First-principles data

Task: estimate the DFT-PBEsol result for Fe5Pt3 (I-4m2) (at 1.5 GPa).
Answer: net magnetization 1.83 μ_B/atom

Q: What does DFT-PBEsol give for CrFe5Cu2 (I4/mmm) (remark: doubtful)?
A: The net magnetization is 0.80 μ_B/atom.

Q: What does DFT (LDA) give for RbLiGeF6 (P312)?
A: The VRH shear modulus G is 15.95 GPa, the Young's modulus (Voigt–Reuss–Hill average) is 42.66 GPa, the elastic modulus C11 is 66.18 GPa, the elastic modulus C12 is 34.13 GPa and the elastic modulus C13 is 31.55 GPa.

Task: estimate the r2SCAN+rVV10 result for Ta2WVS8 (P3m1, no. 156).
Answer: maximum local spin moment 1.066 Bohr magnetons

Q: What does RPA@r2SCAN give for CrCo (R-3m, no. 166)?
A: The formation energy is 0.20 eV atom⁻¹.

Q: What does Stillinger-Weber (force field) give for ordered Zn0.6Hg0.4S0.8Te0.2 (Imm2, no. 44) (-0.8% (001) biaxial strain)?
A: The V/N is 23.3 A^3/atom.

Task: estimate the DFT-r2SCAN result for Hf2NbGa2 (P4/mbm, no. 127) (constrained to the Ta2NbGa2 lattice).
Answer: elastic modulus C33 287.8 GPa, elastic modulus C44 148.9 GPa, Hill-averaged Poisson ratio 0.267, speed of sound (longitudinal, polycrystalline) 5.579 km/s, transverse elastic wave velocity in the polycrystal 3.145 km/s and θD from the mean sound velocity 408.9 K

Q: What does HISS give for UBi2O6 (P-3m1, no. 164)?
A: The computed Eg is 3.27 eV.